Simulation summary

Formula; Symmetry; System; Functional; Remark; Result
tetragonal Hg1 Mg2 Se5 Zn2 (100); I-4m2; 4.1 Å film; r2SCAN+SOC; doubtful: it includes the strain energy of another functional's geometry; surface energy γ 0.34 J m⁻²
Ba1 O6 Rh1 Te1; -; (11-20) film, about 8 Å thick (on the ordered crystal's own axes); GGA-PBEsol; -; net magnetic moment μ 0.11 Bohr magnetons per atom
tetragonal Mn1 Si2 V5; P-4m2; As substituting for Si (As_Si), 1 in 8; r2SCAN meta-GGA; -; energy of substitution 0.08 eV
CuAl2-type Ta2Ni; -; -; DFT-LDA; -; electronic density of states near the Fermi level (within about 0.4 eV) 0.935 states/eV per atom
Gd1 Hg1; -; (110) film, about 13 Å thick; GGA-PBEsol; -; net magnetic moment μ 3.68 Bohr magnetons per atom
triclinic Hg1 S1 Se3 Zn3; P1; neutral Se self-interstitial (Se_i), 32-atom cell; HSE06 hybrid DFT; -; maximum host-atom displacement Δr_max 1.135 angstrom
monoclinic Cu2 Te3 Zr1; C2/m; -; PET-OMAD-S (machine-learned potential); -; mean atomic volume 24.2 Å^3/atom
La2CrO6; C2/c; Cl substituting for O (site 3 of 3), 1 in 24; r2SCAN+rVV10; -; energy of substitution 1.69 eV
hexagonal C2 P1 Se1 Ti4 (11-20); P-6m2; 8.0 Å film; SOGGA; -; vacuum work function 4.19 eV
tetragonal Ag2 Cu1 Sb1 Te4 (100); I-42m; 15.5 Å film; GGA-PBEsol; -; electronic density of states near the Fermi level (within about 0.2 eV) 0.539 states/eV per atom
La3Ni2Si3; Cmcm; -; MACE-MPA-0 (machine-learned potential); without LO-TO splitting; highest-frequency Γ mode without LO–TO splitting 348 cm^-1
Cs3KAu2P2; Pm; -; r2SCAN meta-GGA; -; reciprocal of the direction-averaged inverse hole effective mass 1.289 m₀